{"compound": "CoCl adsorbed on the Si-terminated CoSi2(111) surface precovered with 16.1 Si atoms/nm²", "system": "cell cross-section 1.12 nm^2", "method": "RPBE//rev-vdW-DF2", "remark": "the same calculation in rev-vdW-DF2 missed its lab check on clean surfaces", "formation energy with Co(s), HCl(g) and H2(g) as reference states [eV]": -0.62, "weakening of adsorption relative to the clean surface (positive if weaker) [eV]": 0.32}